Calculated properties

According to rev-vdW-DF2, SiH2Cl2 adsorbed on bare TiC(100) (coverage 0.82 per nm², intact) (remark: the same calculation in r2SCAN+rVV10 missed its lab check; at best metastable, as a reacted form is lower in r2SCAN+rVV10) has an adsorption energy, defined as E(adsorbate/surface) − E(surface) − E(free adsorbate) of -1.29 eV.

According to HSE06-D3//r²SCAN+rVV10, CF4 adsorbed on chlorinated monoclinic HfO2(-111), with 2.3 terminal Cl and 6.9 bridging Cl per nm² (coverage 0.76 per nm², intact) (remark: not checked against measurements) has an adsorption energy, defined as E(adsorbate/surface) − E(surface) − E(free adsorbate) of -0.17 eV.

According to r²SCAN+rVV10//rev-vdW-DF2, RuCl2(CO)3 on Al-precovered Ru(0001) (13.2 Al/nm²) (1.59 nm² cell) (remark: the same calculation in rev-vdW-DF2 missed its lab check on clean surfaces; an adsorbed state may be short-lived; it may split as it lands; the search may have missed a lower arrangement of the layer) has an energy of adsorption (negative = exothermic) of -4.19 eV.

At the rev-vdW-DF2 level, SiI2 on Si-precovered (13.4 nm⁻²) Ni-terminated δ-Ni2Si(100), b<a<c (1.05 nm² cell) (remark: this method missed its lab check on clean surfaces; the surface itself rearranges) shows an energy of adsorption (negative = exothermic) of -2.31 eV.

According to r²SCAN+rVV10//rev-vdW-DF2, SiH3Cl on iPr-dad-precovered Co/Si-terminated CoSi(100) (0.6 iPr-dad/nm²) (1.56 nm² cell, iPr-dad: 1,4-diisopropyl-1,4-diazabutadiene) (remark: the same calculation in rev-vdW-DF2 missed its lab check on clean surfaces; it may split as it lands; the slab's lower magnetic state isn't used) has an energy of adsorption (negative = exothermic) of -1.95 eV.

According to HSE06-D3//r²SCAN+rVV10, pyridine adsorbed on bare rutile GeO2(110) (coverage 0.93 per nm², intact) (remark: depends on the slab's thickness) has an adsorption energy, defined as E(adsorbate/surface) − E(surface) − E(free adsorbate) of -1.95 eV.

According to optB88-vdW//rev-vdW-DF2, N2H4 adsorbed on Ir(211) with a precoverage of 1.8 CH2CHCH2 nm⁻² (1.09 nm² cell) (remark: the same calculation in rev-vdW-DF2 missed its lab check on clean surfaces) has an energy of adsorption (negative = exothermic) of -1.53 eV and a change in adsorbate binding energy from the clean surface (positive = weakened, negative = strengthened) of 0.49 eV.

At the HSE06-D3//r²SCAN+rVV10 level, adsorbed AsH3 on clean GaN(10-10) (coverage 1.01 per nm², intact) (remark: not checked against measurements) shows an adsorption energy, defined as E(adsorbate/surface) − E(surface) − E(free adsorbate) of -1.01 eV.

At the r²SCAN+rVV10//rev-vdW-DF2 level, MoO2Br2 adsorbed on H-precovered (14.8 nm⁻²) Si-terminated Mo3Si(110) (1.35 nm² cell) (remark: the same calculation in rev-vdW-DF2 missed its lab check on clean surfaces; the layer rearranges into a higher form than its reference, and a lower one may exist) shows an energy of adsorption (negative = exothermic) of -3.69 eV.

According to optB88-vdW//rev-vdW-DF2, H2 adsorbed on Mo(321) with a precoverage of 3.6 N(CH3)2 nm⁻² (1.11 nm² cell) (remark: the same calculation in rev-vdW-DF2 missed its lab check on clean surfaces; an adsorbed state may be short-lived; it may split as it lands) has an energy of adsorption (negative = exothermic) of -0.28 eV and a change in adsorbate binding energy from the clean surface (positive = weakened, negative = strengthened) of 0.13 eV.

According to r²SCAN+rVV10//rev-vdW-DF2, SiH2Cl2 adsorbed on Ru/Si-terminated CsCl-type RuSi(110) precovered with 6.2 CO per nm² (0.97 nm² cell) (remark: the same calculation in rev-vdW-DF2 missed its lab check on clean surfaces) has an energy of adsorption (negative = exothermic) of -1.29 eV.

According to RPBE-D3//r²SCAN+rVV10, CoCp2 adsorbed on fluorinated rutile SnO2(110), with 4.7 terminal F and 4.7 bridging F per nm² (coverage 0.78 per nm², intact) (remark: not checked against measurements; a self-trapped state could be lower; the gap nearly closes, so it's sensitive to the cell and method; depends on the slab's thickness) has an adsorption energy, defined as E(adsorbate/surface) − E(surface) − E(free adsorbate) of -3.42 eV.

According to r²SCAN+rVV10//rev-vdW-DF2, CHCOH adsorbed on Al/Cu-terminated η2-CuAl(001) (axes b < c < a) (remark: the same calculation in rev-vdW-DF2 missed its lab check) has an energy of adsorption (negative = exothermic) of -2.65 eV and an E_form (ref. CH4(g), H2O(g), H2(g)) of 3.34 eV.

According to rev-vdW-DF2, AlCl3 adsorbed on Ni(111) (remark: this method missed its lab check; some starts fell apart, so it may be short-lived) has an energy of adsorption (negative = exothermic) of -1.83 eV and a formation energy referenced to solid Al and gas-phase HCl and H2 of -4.83 eV.

According to rev-vdW-DF2, atomic Cl adsorbed on Al/Ni-terminated NiAl(110) precovered with 22.4 Ni per nm² (0.94 nm² cell) (remark: this method missed its lab check on clean surfaces; the surface itself rearranges; the layer rearranges into a lower form than its reference) has an energy of adsorption (negative = exothermic) of -3.76 eV and a change in adsorbate binding energy from the clean surface (positive = weakened, negative = strengthened) of -0.44 eV.

At the r²SCAN+rVV10//rev-vdW-DF2 level, Si2H6_ad on the Si termination of tetragonal WSi2(112) already bearing Cl adatoms at an areal density of 8.0 nm⁻² (1.24 nm² cell) (remark: the same calculation in rev-vdW-DF2 missed its lab check on clean surfaces; the surface itself rearranges; the layer has a lower arrangement that the search missed; may include a further rebuilding of the surface) shows an energy of adsorption (negative = exothermic) of -0.31 eV and a change in adsorbate binding energy from the clean surface (positive = weakened, negative = strengthened) of 0.07 eV.

According to r²SCAN+rVV10, Si2Cl6 adsorbed on bare β-Si3N4(0001) (coverage 0.67 per nm², intact) (remark: not checked against measurements; partly dissociated, with a bond stretched by over 18%; the surface is metastable, as it has a lower form; at best metastable, as a reacted form is lower in r2SCAN+rVV10) has an adsorption energy, defined as E(adsorbate/surface) − E(surface) − E(free adsorbate) of -3.81 eV.

At the optB88-vdW//rev-vdW-DF2 level, HCl adsorbed on Si-terminated CoSi2(111) precovered with 9.0 Cl per nm² (1.12 nm² cell) (remark: the same calculation in rev-vdW-DF2 missed its lab check on clean surfaces; the surface itself rearranges; may include a further rebuilding of the surface) shows an energy of adsorption (negative = exothermic) of -0.22 eV and a change in adsorbate binding energy from the clean surface (positive = weakened, negative = strengthened) of 0.03 eV.

According to RPBE//rev-vdW-DF2, Al(N(CH3)2)3 adsorbed on Al/Sc-terminated Al3Sc(111) precovered with 2.5 (Cp) per nm² (2.03 nm² cell) (remark: the same calculation in rev-vdW-DF2 missed its lab check on clean surfaces; the surface itself rearranges) has an energy of adsorption (negative = exothermic) of 1.56 eV and a change in adsorbate binding energy from the clean surface (positive = weakened, negative = strengthened) of 1.88 eV.

At the ωB97M-V//r²SCAN+rVV10 level, N2O adsorbed on bare AlN(10-10) (coverage 1.08 per nm², intact) (remark: not checked against measurements) shows an adsorption energy, defined as E(adsorbate/surface) − E(surface) − E(free adsorbate) of -1.93 eV.

According to rev-vdW-DF2, SiH2Cl2 on the Si-terminated PtSi(011) surface (axes b < a < c) with a precoverage of 5.1 F per nm² (1.58 nm² cell) (remark: this method missed its lab check on clean surfaces) has an energy of adsorption (negative = exothermic) of -0.34 eV and a change in adsorbate binding energy from the clean surface (positive = weakened, negative = strengthened) of 0.01 eV.

At the ωB97M-V//r²SCAN+rVV10 level, Co(CO)3(NO) adsorbed on Si(111)-(1×1)-H with monolayer H termination of the top Si atoms (coverage 0.87 per nm², intact) (remark: not checked against measurements) shows an adsorption energy, defined as E(adsorbate/surface) − E(surface) − E(free adsorbate) of -0.34 eV.

At the rev-vdW-DF2//r²SCAN+rVV10 level, pyridine adsorbed on bare 4H-SiC(11-20) (coverage 0.93 per nm², intact) (remark: the same calculation in r2SCAN+rVV10 missed its lab check) shows an adsorption energy, defined as E(adsorbate/surface) − E(surface) − E(free adsorbate) of -3.65 eV.

At the RPBE//rev-vdW-DF2 level, the F-precovered (14.5 atoms/nm²) Si termination of tetragonal MoSi2(112) with one Cl adatom added (1.24 nm² cell) (remark: the same calculation in rev-vdW-DF2 missed its lab check on clean surfaces; the surface itself rearranges; the layer rearranges into a higher form than its reference, and a lower one may exist; the layer has a lower arrangement that the search missed; may include a further rebuilding of the surface) shows an energy of adsorption (negative = exothermic) of -2.32 eV and a change in adsorbate binding energy from the clean surface (positive = weakened, negative = strengthened) of 1.13 eV.

At the RPBE//rev-vdW-DF2 level, RhCl3 on the Al/Rh-terminated (110) surface of RhAl at an initial H coverage of 11.9 atoms nm⁻² (1.01 nm² cell) (remark: the same calculation in rev-vdW-DF2 missed its lab check on clean surfaces; it may split as it lands) shows an energy of adsorption (negative = exothermic) of -2.98 eV.

At the rev-vdW-DF2//r²SCAN+rVV10 level, adsorbed CF2 on fluorinated bixbyite-phase In2O3(111) with an F density of 10.1 nm⁻² (coverage 0.56 per nm², intact) (remark: not checked against measurements; electrons probably enter the slab's conduction band, so it's sensitive to the cell and method; a lower structure may have been missed; one of several forms of this termination) shows an adsorption energy, defined as E(adsorbate/surface) − E(surface) − E(free adsorbate) of -2.26 eV.

At the rev-vdW-DF2//r²SCAN+rVV10 level, W(CO)6 adsorbed on fluorinated rutile TiO2(110) with 5.2 terminal and 5.2 bridging F per nm² (coverage 0.87 per nm², intact) (remark: not checked against measurements; the gap nearly closes, so it's sensitive to the cell and method; depends on the slab's thickness; the surface is metastable, as it has a lower form) shows an adsorption energy, defined as E(adsorbate/surface) − E(surface) − E(free adsorbate) of -0.37 eV.

According to RPBE-D3//r²SCAN+rVV10, W(CO)6 adsorbed on hydroxylated β-Ga2O3(010), with 5.8 terminal OH and 5.8 bridging OH per nm² (coverage 0.73 per nm², intact) (remark: not checked against measurements) has an adsorption energy, defined as E(adsorbate/surface) − E(surface) − E(free adsorbate) of -0.62 eV.

According to optB88-vdW//rev-vdW-DF2, N2 adsorbed on Rh(111) precovered with 6.0 Cl per nm² (1.01 nm² cell) (remark: the same calculation in rev-vdW-DF2 missed its lab check on clean surfaces) has an energy of adsorption (negative = exothermic) of -0.64 eV and a change in adsorbate binding energy from the clean surface (positive = weakened, negative = strengthened) of -0.01 eV.

At the r²SCAN+rVV10 level, NF3 adsorbed on bare wurtzite ZnO(10-10) (coverage 0.75 per nm², intact) (remark: not checked against measurements; at best metastable, as a reacted form is lower in r2SCAN+rVV10) shows an adsorption energy, defined as E(adsorbate/surface) − E(surface) − E(free adsorbate) of -0.42 eV.

At the r²SCAN+rVV10//rev-vdW-DF2 level, atomic I adsorbed on Si-terminated NiSi2(111) precovered with 6.9 I per nm² (1.15 nm² cell) (remark: the same calculation in rev-vdW-DF2 missed its lab check on clean surfaces) shows an energy of adsorption (negative = exothermic) of -2.12 eV and a change in adsorbate binding energy from the clean surface (positive = weakened, negative = strengthened) of 0.46 eV.

At the rev-vdW-DF2 level, SiMe3Cl adsorbed on Cu(100), with half a layer of Cl in fourfold hollows (c(2×2)) (coverage 0.99 per nm², intact) (remark: not checked against measurements) shows an adsorption energy, defined as E(adsorbate/surface) − E(surface) − E(free adsorbate) of -0.33 eV.